CoCs3Ge2O7 in #15; PBE+U; atomic volume 21 Å³ per atom
Ag2Cl5Na3 in #12; DFT (PBE); atomic volume 23 Å³ per atom